Calculated properties

compound  space group  system  method  result
K2Li2ThS4 (010) surface  C2/m  6.2 Å film  HISS  computed band-gap energy 2.57 eV
Sr8N4O  F-43m  -  PBEsol  mean atomic volume 24.4 Å³/atom
Sn3TeSe3  P21/m  -  HSE06  computed band-gap energy 0.00 eV
La2Pt4Al3Si  P-4m2  Pd substituting for Pt (site 1 of 3), 1 in 16  r²SCAN  lattice constant a 4.339 Å; lattice constant c 10.19 Å; mean dopant-site bond length (CN = 4) 2.538 Å; change in cell volume per atom 0.074 %